Computed values

According to PET-OMat-S (machine-learned potential), AuCuPd2 (space group P4/mmm) has a bulk modulus of 146 GPa.

At the DFT (PBEsol) level, Ba2Ir2Zn (space group Immm) shows a bulk modulus of 73 GPa.

At the vdW-DF-C09 level, CsF6KPb (space group P3m1) (remark: doubtful: the cell is unstable against strain in DFT) shows a bulk modulus of 33 GPa.

According to MACE-MPA-0 (machine-learned potential), Br6Ge2KTl (space group R3) has a bulk modulus of 7 GPa.

According to DFT (PBEsol), RuVW4 (space group P4/mmm) has a bulk modulus of 296 GPa.

According to MACE-MPA-0 (machine-learned potential), Au4LaPd6Sr (space group Immm) has a bulk modulus of 104 GPa.

According to DFT (PBEsol), Al2Au4BiSb2Sn3 (space group I-42m) has a bulk modulus of 81 GPa.

According to DFT (PBEsol), Hf3NO (space group R3m) has a bulk modulus of 209 GPa.

According to PET-OMAD-S (machine-learned potential), HgSe2Zn (space group P63mc) has a bulk modulus of 55 GPa.

According to r2SCAN meta-GGA, O5Pb2W (space group C2/c) has a bulk modulus of 80 GPa.

According to DFT (PBEsol), BePRb (space group P63/mmc) has a bulk modulus of 46 GPa.

According to SevenNet-l3i5 (machine-learned potential), B2O4SSeY2 (space group Cm) has a bulk modulus of 52 GPa.